DFT results

Vacancy-mediated oxygen self-diffusion in CF-type calcium monoaluminate (ion charge: -2, path: the easiest that leads in all three directions) was studied in r2SCAN on a learned potential's paths, where its 3D migration barrier equals 1.43 eV.